formula; system; method; remark; base-10 logarithm of the per-site net rate in s⁻¹ at 250 °C, assuming no competing reactions; base-10 logarithm of the per-site net rate in s⁻¹ at 400 °C, assuming no competing reactions; base-10 logarithm of the per-site net rate in s⁻¹ at 550 °C, assuming no competing reactions
pristine TiN(100); "reaction MoCl5 → MoCl4* + Cl* at a full inhibitor layer of butanoic acid (bound by nPrCOOH → C4H7O2* + ½ H2; 5.6 per nm²), 1.78 nm² surface unit cell, gas-phase pressure of 10 Pa"; transition-state theory on rev-vdW-DF2//r2SCAN+rVV10; "not checked against measurements; a product has no bond to the surface, and might desorb; an unconfirmed saddle; each molecule is taken to wait as the bound ion; the adsorbed precursor is ionized, so this holds only at about one per cell; the product can fall back, so it assumes a further step that takes 1 s; with estimated vibrations"; -23.1; -21.2; -20.1